Computed values

monoclinic FeCo2NiB4 in Pm, monoclinic, under uniaxial strain of +1% in the [010] direction | GGA-PBEsol | energy difference ΔE with respect to the unstrained lattice: 0.610 meV per atom | stress along the uniaxial loading direction (positive for tension): 3.329 GPa
sinoite (Si2N2O), (001) biaxial strain, ε∥ = +3%, ε⊥ = 0 | PBE+D3(BJ) | energy difference ΔE with respect to the unstrained lattice: 17.70 meV per atom | half-trace of the in-plane stress tensor (compression negative): 8.181 GPa